First-principles data

tetragonal Ba3Ir4Sn16 in I4/mmm | r²SCAN | mean Bader charge on barium atoms 1.32 e | mean Bader charge on iridium atoms -1.34 e | mean Bader charge on tin atoms 0.09 e
MnScInBr6 in P312 | r2SCAN+U+rVV10 | mean Bader charge on manganese atoms 1.36 e | mean Bader charge on scandium atoms 1.92 e | mean Bader charge on indium atoms 0.79 e | mean Bader charge on bromine atoms -0.68 e